gas-phase reaction TiCp(NMe2)3 + H2 → TiCpH(NMe2)2 + HNMe2 by r2SCAN-D4//PBE0-D3(BJ) (remark: not checked against measurements) → reaction enthalpy at 298 K 76.6 kJ mol⁻¹